First-principles data

LAK on r2SCAN geometries run on amorphous 2:1:2 indium-gallium-zinc oxide, O atom (bonded to 1 In, 2 Ga and 1 Zn; 2.95 Å from the defect) at an O vacancy with one H 2.3 Å away (charge -1; as H on metal; the missing O was bonded to 2 In and 1 Zn; the metals nearest to the vacant site are In at 1.6 Å, In at 1.8 Å, Zn at 2.3 Å, Zn at 2.8 Å and Zn at 3.3 Å) (remark: such values missed their lab check; a learned potential made the glass; metals trap two of the electrons, and in HSE06 such forms are almost never as stable as charge +1) finished: electric quadrupole coupling constant C_Q of the O-17 nucleus = -2.05 MHz
CCSD(T)//ωB97X-D3(BJ) run on gas-phase dissociative ionization e⁻ + SnH(NMe2)2 → Sn(NMe2)2⁺ + H + 2 e⁻ (remark: not checked against measurements) finished: 0 K thermochemical threshold energy = 8.28 eV
r2SCAN run on interstitial O near the a-HfO2/a-InGaZn4O7 interface, 1.0 Å deep in the amorphous InGaZn4O7 measured from interface #2, number of bonds: 2 to O for charge +2 e, 2 to Hf and 1 to Zn for charge -2 e (remark: one site in one model; a metastable level in HSE06; the glass itself may hold the carrier; the same calculation in HSE06 missed its lab check) finished: (+2/+1) charge transition level above the a-InGaZn4O7 VBM = 0.44 eV
PBE0-D3(BJ)//ωB97X-D3(BJ) run on the gas-phase ligand exchange NbBr5 + SiH2I2 → NbBr4I + SiH2BrI (remark: not checked against measurements) finished: activation enthalpy at 298 K relative to the separated reactants on the singlet surface = 52.9 kJ/mol
LAK on r2SCAN geometries run on amorphous indium-gallium oxide (1:5 In:Ga), O atom (bonded to 1 In and 2 Ga; 2.89 Å from the defect) at interstitial H (charge -1; as H on metal; nearest metals Ga at 1.5 Å, In at 2.2 Å, Ga at 2.7 Å, Ga at 3.1 Å and Ga at 3.2 Å) (remark: such values missed their lab check; a learned potential made the glass; usually not the lowest form at this charge) finished: electric quadrupole coupling constant C_Q of the O-17 nucleus = 4.87 MHz
HSE06 run on ZnO, vacant O site adjacent to an Ag substitutional on Zn, charge-state-specific ground-state geometry (remark: not checked against measurements) finished: trap level E_t − E_v (+1/-1) = 1.69 eV, linear pressure coefficient of ε(+1/-1) − E_VBM = -51 meV/GPa, pressure derivative of the (+1/-1) level depth below the conduction-band minimum = 67 meV/GPa
RPBE//rev-vdW-DF2 run on reaction Ni(tmeda)(C2H5)Cl* → Ni(tmeda)(C2H4)Cl* + H* on Ni(111), tmeda: tetramethylethylenediamine finished: barrier height from the adsorbed reactant to the transition state = 0.76 eV
r2SCAN+rVV10 run on wurtzite AlN with Y on 8.33% of the cation sites, with the dopants filling adjacent basal planes in turn, stress-free, Al44Y4N48 cell, uniform polarization reversal through the layered hexagonal structure (remark: this method missed its lab check; real films switch at far lower fields) finished: ideal coercive field from the steepest point of the switching energy profile, forward = 29.4 MV/cm, backward-switching intrinsic E_c, from the steepest gradient of the energy–polarization path = 29.5 MV/cm
HSE06 ΔSCF on r2SCAN+rVV10 geometries run on clean GaN(10-10), C atom (bonded to H and 2 C, and to Ga of the surface; one of 2 alike) of intact adsorbed MgCp2, coverage = 1.01/nm2 (remark: its lab check passed, but had no case like this; partly dissociated, with a bond stretched by over 18%) finished: BE(C 1s) relative to E_vac of the surface prior to adsorption (single-line experimental calibration) = 289.33 eV
r2SCAN run on additional iron atom in the amorphous HfO2 matrix, total cell charge 0, mean over cells of the lowest-energy site (remark: not checked against measurements; a learned potential made the glass; charge or spin leaves the guest in some cells; the glass settled further in some cells) finished: solution energy with bulk iron as the reference state = 2.39 eV, solution energy relative to an isolated Fe atom = -2.24 eV
PBEsol on HSE06 geometries run on SiO2 on (1-100)-oriented SiC (4H polytype), interstitial C (charge -1; spin moment 1 μB; 0.9 Å into the 4H-SiC from the interface; nearest its centre are C at 0.0 Å, C at 1.5 Å and C at 1.6 Å) in a stack (remark: atoms' shifts narrowly missed their lab check; one small model of the interface; includes a wider rearrangement of the stack; atoms move off their sites) finished: defect-induced initial-state ΔE_B(Si 2p) for one atom at a distance of 2.7 Å from the defect center = -1.45 eV, initial-state ΔBE(Si 2p) due to the defect (single atom, lower ΔBE of 2 site types 2.8 Å from defect center) = -0.49 eV, initial-state Si 2p BE shift due to the defect for the atom with the higher of 2 distinct values 2.8 Å from its center = -0.25 eV, defect-induced initial-state ΔE_B(C 1s) for one atom at a distance of 3.0 Å from the defect center = -0.53 eV, average initial-state Si 2p BE shift due to the defect for 2 atoms 3.0 Å from its center = -0.34 eV, average initial-state Si 2p BE shift due to the defect for 2 atoms 3.1 Å from its center = -0.23 eV
ωB97M-V/SMD//B3LYP-D4 run on the second intermediate in the aqueous cleavage of the Si-N bond of Si(OSi(OH)3)(OH)2-NHSiH3 (a cluster model of nitride with silica on it) by F⁻ with NH4⁺, 3 further explicit waters, etchant at 1 mol/L, its parts already together, associative path; at this point: adduct finished: Si–N(leaving group) Wiberg bond index = 0.42, IAO net charge q(Si) of the central atom = 1.90 e, q_IAO(leaving N) = -0.94 e, Wiberg bond index of the newly formed Si–F bond = 0.49
LAK on r2SCAN geometries run on amorphous gallium-zinc oxide (1:1 Ga:Zn), O atom (bonded to 1 Ga and 2 Zn; to 1 Ga and 3 Zn without the defect; 3.89 Å from the defect) at interstitial H (charge +1; as a hydroxyl; nearest metals Zn at 2.4 Å, Zn at 2.4 Å, Zn at 2.4 Å, Zn at 2.7 Å and Ga at 2.7 Å) (remark: such values missed their lab check; a learned potential made the glass) finished: electric quadrupole coupling constant C_Q of the O-17 nucleus = -3.69 MHz
HSE06 run on 4H-SiC, interstitial F atom adjacent to a Mg substitutional on Si, 4H polytype, charge 0, spin 1/2, on the quasi-cubic site of Si, about Cs symmetry, nucleus: C with 4 Si at 1.86 to 1.89 Å, 2.92 Å from the atom with the most spin, mean of 2 alike finished: A_iso(¹³C) = 5.62 MHz, anisotropic ¹³C HFC A_aniso (A∥ = A_iso + 2A_aniso) = 2.46 MHz, spin density integrated over the atom's Voronoi cell = 0.018 electrons, PAW-sphere s spin population of the atom = 0.001 electrons, N_p↑ − N_p↓ in the atom's PAW sphere = 0.011 electrons
r2SCAN run on hexagonal La2O3 in P-3m1, Y on La's site next to interstitial H, charge -1, Cs symmetry finished: average H–O bond length (6 bonds of the defect H, 70-site supercell, single k-point) = 2.571 Å, total spin magnetic moment = 0 μ_B
r2SCAN run on α-Al2O3 in R-3c, no. 167, Y substitutional on Al adjacent to an Y substitutional on Al, in the q = 0 charge state (remark: such values missed their lab check) finished: initial-state O 1s BE shift vs. pristine bulk (one atom, 3.3 Å from defect center) = -0.28 eV, initial-state O 1s BE shift vs. pristine bulk (one atom, 3.5 Å from defect center) = -0.30 eV, initial-state O 1s BE shift vs. pristine bulk (one atom, 3.6 Å from defect center) = -0.28 eV, initial-state O 1s BE shift vs. pristine bulk (one atom, 3.7 Å from defect center) = 0.32 eV, initial-state O 1s BE shift vs. pristine bulk (one atom, 4.0 Å from defect center) = -0.29 eV
r2SCAN with a full core hole run on amorphous gallium-zinc oxide (2:1 Ga:Zn), O atom (neighbours Ga at 1.88 Å (which has 4 O), Ga at 1.91 Å (4 O), Zn at 1.93 Å (3 O); 2.98 Å from the defect) at an O vacancy (charge +2; the missing O was bonded to 2 Ga and 1 Zn; nearest metals Zn at 2.6 Å, Zn at 3.0 Å, Ga at 3.1 Å, Ga at 3.2 Å and Ga at 3.6 Å) (remark: such values missed their lab check; a learned potential made the glass) finished: oxygen K-edge absorption threshold shift ΔE relative to the same atom in the absence of the defect = 0.40 eV, O K-edge absorption centroid shift relative to the same atom without the defect = -0.02 eV
RPBE on r2SCAN geometries run on Ru2Al3 in I4/mmm, no. 139, K substitutional on Ru (remark: not checked against measurements; may not be converged with the cell's size) finished: K impurity formation energy, referenced to bulk K and bulk Ru = 6.67 eV
LAK on r2SCAN geometries run on amorphous indium-zinc oxide (1:5 In:Zn), O atom (bonded to 2 In and 2 Zn at 1.91 to 2.28 Å), defect-free, melt-quenched sample 5 (remark: such values missed their lab check; a learned potential made the glass) finished: electric quadrupole coupling constant C_Q of the O-17 nucleus = -1.53 MHz
rev-vdW-DF2 run on reaction Co(acac)2* + H* → Co(acac)* + Hacac* on Si-terminated CoSi2(111) precovered with 8.1 H per nm², 1.49 nm² cell, Hacac: acetylacetone (enol), acac: acetylacetonate (remark: the layer has a lower arrangement that the search missed; the barrier may be too high, as the path starts above the reactants' lowest state; DFT didn't follow the whole path) finished: stretched Co-O bond length in the TS geometry (bond breaking) = 1.99 Å, O-H bond length in the transition state (forming bond) = 1.28 Å, modulus of the imaginary harmonic frequency of the transition structure on a rigid slab = 942 cm^-1, total net Bader charge of the adsorbed species in the TS geometry = -1.28 e, ZPE correction to the forward barrier = -0.07 eV
HSE06 run on N on Si's site with added H near the interface of nitrided SiO2 on Si(001), depth in Si = 2.6 Å, relative to interface 1 (remark: one site in one model; one charge is only metastable; the passivant doesn't stay bonded at the defect; includes a wider rearrangement of the stack; this method missed its lab check) finished: ε(+2/+1) − E_VBM, Si = -0.06 eV
r2SCAN+rVV10//rev-vdW-DF2 run on reaction H2O* + O* → 2 OH* on Al/Rh-terminated RhAl(110) precovered with 6.9 Al(CH3) per nm², A = 1.01 nm² (remark: the same calculation in rev-vdW-DF2 missed its lab check on clean surfaces' barriers; the surface itself rearranges; the layer rearranges into a higher form than its reference, and a lower one may exist; an adsorbed state may be short-lived) finished: activation barrier for the back reaction starting from separately adsorbed products = 1.01 eV
r2SCAN+rVV10 run on Hf0.5Zr0.5O2:Pr (18.8 cat%) in the monoclinic P21/c phase with compensating V_O on 4.69% of sites, stress-free, Hf13Zr13Pr6O61 SQS supercell, one configuration (remark: not checked against measurements; the monoclinic phase is strongly distorted) finished: smallest pseudocubic lattice constant = 5.222 Å, second-longest pseudocubic lattice parameter = 5.256 Å, longest pseudocubic axis = 5.368 Å
HSE06 run on BN in F-43m, no. 216, C substitutional on N adjacent to a Be substitutional on B, charge-state-specific ground-state geometry (remark: not checked against measurements) finished: minimum principal component of the elastic dipole tensor, charge state -1, Fermi level at the valence band maximum (positive for expansion) = 7.6 eV, intermediate principal double-force moment of the defect (elastic dipole, positive = expansive), charge -1, Fermi level at the top of the valence band = 14.2 eV, P_max(q = -1, E_F = E_VBM), largest eigenvalue of the elastic dipole tensor (positive = expansion) = 14.2 eV
PBEsol ΔSCF on r2SCAN+rVV10 geometries run on bare monoclinic ZrO2(-111), Ti atom (bonded to 4 Cl, and to O of the surface) of intact adsorbed TiCl4, coverage 0.75 per nm² (remark: its lab check passed, but had no case like this; its calibration, in a metal, may not carry over; less sure, as electrons probably drifted into a level that the hole pulls down; less sure for a transition metal in a compound) finished: BE(Ti 2p3/2) relative to E_vac of the surface prior to adsorption (single-line experimental calibration) = 462.80 eV
HSE06 ΔSCF on r2SCAN+rVV10 geometries run on a-SiO2 functionalized with OH at 4.1 groups/nm², C atom (in a molecule with no bond to the surface; bonded to 3 H and C; C-C 1.50 Å; one of 2 alike) of intact adsorbed (2,4-dimethylpentadienyl)(ethylcyclopentadienyl)ruthenium, coverage = 0.69/nm2 (remark: not checked against measurements; one small patch, and a learned potential made the glass; the surface is metastable, as it has a lower form) finished: core-level C 1s binding-energy shift (relative to C bonded to 3 H and C in gaseous Ru(EtCp)(dmpd), C-C 1.50 Å) = 0.09 eV
PBEsol run on Al diffusion along the coincidence interface of Cu(111) with N-terminated wurtzite AlN(000-1), matched at 13:9 surface cells, rotated by 13.9°, AlN strained by -2.2% and -2.2% (remark: the same calculation in r2SCAN missed its lab check; an idealized interface; the cell's two interfaces act on each other across the thin layer) finished: relative energy of substitutional Al, referenced to the most stable Al state there = 0.00 eV, relative stability of the Al_Cu–V_Cu pair (energy above the most stable Al state there) = 0.34 eV, E(Al interstitial or interstitialcy) − E(most stable Al state there) = 0.18 eV
r2SCAN+rVV10 run on single Mg_ad on clean NiSi(010) (standard Pnma setting, b shorter than a and c) (remark: this method missed its lab check on metal adatoms; probably depends on the cell's size; the thin slab distorts; the surface is metastable, as it has a lower form) finished: E_ads (vs. isolated atom, negative = bound) = -2.691 eV
optB88-vdW//rev-vdW-DF2 run on dissociation of adsorbed Si3H8 into adsorbed SiH3SiH2SiH2 and H on I-covered, Si-terminated tetragonal MoSi2(112) (5.6 I nm⁻²), A = 1.24 nm² (remark: the same calculation in rev-vdW-DF2 missed its lab check on clean surfaces' barriers; the barrier may be far too high, as the path may not begin at the reactant's lowest pose; the surface itself rearranges; the layer rearranges into a higher form than its reference, and a lower one may exist; the search may have missed a lower arrangement of the layer) finished: TS energy vs. gas-phase reactant = 0.64 eV
r2SCAN+rVV10 on rev-vdW-DF2 geometries run on rutile GeO2, clean (110) surface, ordered monolayer of the sulfonic acid C6H6O3S (R-SO3H → RSO3* + H*, R = phenyl, H* on a surface anion) (remark: not checked against measurements; sensitive to the slab's thickness; a small difference, which magnifies errors) finished: incremental reaction energy per added molecule (2.80 → 3.74 nm⁻², negative if exothermic) = -1.7 eV
r2SCAN run on F at the coincidence-site interface formed by Ir(111) and wurtzite-type AlN(000-1) with N termination, 0.77 nm² of interface per solute atom, surface cell ratio 4:3, relative rotation 30°, residual AlN strain 1% / 1% (remark: this method missed its lab check; an idealized interface, with no sites tried inside the AlN; a lower, rearranged form isn't counted; a lower, rearranged form on a fracture surface isn't counted; the fracture surfaces are metastable) finished: Rice-Wang strengthening energy per solute atom (positive = strengthening, negative = embrittling), solute remaining on the Ir surface = -1.68 eV, change in work of separation per unit area (solute on the Ir fracture surface) = -0.35 J/m^2
HSE06 ΔSCF on r2SCAN+rVV10 geometries run on bare AlN(10-10), C atom (bonded to 2 F, and to N and Al of the surface) of intact adsorbed CF2, coverage 1.08 per nm² (remark: not checked against measurements; at best metastable, as a reacted form is lower) finished: shift in C 1s core ionisation energy relative to carbon attached to 2 F in CF2 gas = -5.25 eV